{"formula": "bare monoclinic HfO2(-111)", "case": "one impact of a neutral 50 eV Ar atom, incident at 75° from the normal, on a line that passes 1.67 Å from Hf 0.9 Å below the top and 1.94 Å from O 0.4 Å below the top, slab at 0 K", "xc": "r2SCAN molecular dynamics", "remark": "not checked against measurements; the error in the total energy is over a tenth of the energy lost; one trajectory, not a mean", "kinetic energy of the scattered Ar [eV]": 47.40, "reflected Ar energy as a percentage of its incident energy [%]": 94.8}
{"formula": "H-terminated Si(111) with 5.2 H per nm² replaced by Cl", "case": "one impact of a neutral 50 eV Ar atom, normal incidence, aimed 0.1 Å from the highest Si atom, on a line passing 0.10 Å from an H 1.5 Å above the top and 0.10 Å from an Si at the top, slab at 0 K", "xc": "r2SCAN molecular dynamics", "remark": "not checked against measurements; one trajectory, not a mean", "kinetic energy of the scattered Ar [eV]": 2.19, "reflected Ar energy as a percentage of its incident energy [%]": 4.4, "kinetic energy of the H ejected from the front [eV]": 11.48, "exit angle of the H ejected from the front (from the normal) [degrees]": 45, "θ_out of reflected Ar w.r.t. the surface normal [deg]": 6, "scattering angle of reflected Ar relative to the incident direction [deg]": 174}
{"formula": "low-quartz SiO2(0001) with 9.7 geminal silanols per square nanometre, in which 9.7 OH per square nanometre have been exchanged for F", "case": "one impact of a neutral 25 eV Ar atom, perpendicular incidence, path 1.19 Å from F lying 1.3 Å above the top and 1.39 Å from Si lying at the top itself, slab temperature 0 K", "xc": "r2SCAN molecular dynamics", "remark": "not checked against measurements; one trajectory, not a mean", "kinetic energy of the scattered Ar [eV]": 3.61, "reflected Ar energy as a percentage of its incident energy [%]": 14.4, "θ_out of reflected Ar w.r.t. the surface normal [deg]": 35, "scattering angle of reflected Ar relative to the incident direction [deg]": 145}